Formula, Space group, Method, Remark, Mixing energy relative to CsSrCl3 and RbSrCl3 in the Cmcm structure [meV per atom]
CsRbSr2Cl6, Amm2, LDA (VWN), doubtful: it includes the strain energy of another functional's geometry, 0.784